formula  case  functional  remark  ω_harm (intensity-weighted mean) [cm-1]
hydroxylated α-cristobalite SiO₂(101) (single silanols, 4.9 OH/nm²)  band of the rock of SiH3 bonded to O (2 modes per cell) at the reacting site after the step O-H* + SiH3(NiPr2) → O-SiH3* + HNiPr2, 1.6 nm² surface cell  DFT (PBEsol)  such values missed their lab check in r2SCAN+rVV10; another conformer than in r2SCAN+rVV10; the product may have lower forms; less sure, as it couples to atoms that were held  704